Simulation summary

With r2SCAN+rVV10, we obtain for PbSr$_{4}$I$_{4}$ (C2/m) a maximum phonon frequency of 158 1/cm, a highest Γ-point LO phonon wavenumber of 158 1/cm, an average phonon frequency ⟨ω⟩ of 80 1/cm, a θ$_{D}$ (from mean phonon frequency) of 153 K, a widest gap in the phonon density of states of 0 1/cm and a phonon zero-point energy E$_{ZP}$ of 14.8 meV per atom.